Crystal & System & Functional & Remark & Result \\
\hline
free-standing (110) film of 11 cation layers cut from zinc blende (F-43m) ZnO & Miller indices referred to a 4.5 × 4.5 × 4.5 Å cell, clean surface & r²SCAN+rVV10 & not checked against measurements & specific surface energy (mean of both faces) 1.34 J m⁻²; E − E_bulk(wurtzite, P63mc) 239.2 meV per cation; energy of the crystal that it was cut from relative to the bulk wurtzite (P63mc) phase 17.1 meV per cation; abs(E_vac(top face) − E_vac(bottom face)) 0.01 eV \\
amorphous Si3N4 film surface with NH2 and NH site densities of 4.3 and 4.3 nm⁻², respectively & reaction OctPO3H2 → C8H18O3P* + H* (by O-H scission, opening one of the surface's Si-N bonds; OctPO3H2 = octylphosphonic acid), 2.33 nm² supercell, gas pressure 10 Pa & transition-state theory on r²SCAN+rVV10 & this method missed its lab check on sticking probabilities; a higher saddle may lie on the way; its edge-sharing tetrahedra may be unusually reactive; one patch of a glass that a learned potential made; the product can fall back, so it assumes a further step that takes 1 s; the slab has a lower form & log10(net TOF / s⁻¹) at 150 °C, without competing reactions 2.3; log10(net TOF / s⁻¹) at 250 °C, without competing reactions 1.9; log10(net TOF / s⁻¹) at 350 °C, without competing reactions -0.7; log10(net TOF / s⁻¹) at 450 °C, without competing reactions -2.9 \\
a 4-atom Au cluster on Ir(111) & unreacted with the surface & GGA-PBEsol & the same calculation in r2SCAN+rVV10 missed its lab check; a larger cell may hold a lower, longer shape & energy of the heaped or upright form less the flat-lying form 0.30 eV \\
gaseous benzotriazole & - & ωB97M-V//ωB97X-D3(BJ) & not checked against measurements; more diffuse functions might bind the anion more; the ion is at best metastable & anion vertical detachment energy 0.00 eV \\